Computed values

With r2SCAN, we obtain for the (110) surface of Cs2PdTe2 [C2/m] a surface formation energy of 0.20 J/m². With r2SCAN, we obtain for the (-1 2 2) surface of Mg15BeSi16As24P8 [#1] a surface formation energy of 0.78 J/m². With r2SCAN+rVV10, we obtain for the (112) surface of TiSb2 [I4/mcm] a surface formation energy of 1.07 J/m². With r2SCAN, we obtain for the (1 1 0) surface of MnPtCd [#44] a surface formation energy of 1.15 J/m². With r2SCAN+U, we obtain for the (01-18) surface of NaFe(CO3)(SeO3) [R3] (remark: perhaps lowered by a distortion) a surface formation energy of 0.38 J/m². Calculations on the (1 0 0) surface of LiZn5Ti12O30 [#38] with r2SCAN yield a surface formation energy of 0.81 J/m². Calculations on the (1 0 1) surface of CaYPt [#62] with r2SCAN yield a surface formation energy of 0.82 J/m². Calculations on the (1 0 0) surface of alluaudite-like Na3In2(PO4)3 with r2SCAN yield a surface formation energy of 0.79 J/m². With r2SCAN, we obtain for the (0 1 1) surface of Al2Ge2O7 [#2] a surface formation energy of 1.36 J/m². Calculations on the (101) surface of Hf3GeSi5 [F222] with r2SCAN yield a surface formation energy of 1.74 J/m². Calculations on the (111) surface of full-Heusler Fe2TaAl [Fm-3m] (no spin) with r2SCAN (remark: may be polar) yield a surface formation energy of 3.82 J/m². With r2SCAN, we obtain for the (0 0 1) surface of Na3YBr6 [#14] a surface formation energy of 0.19 J/m².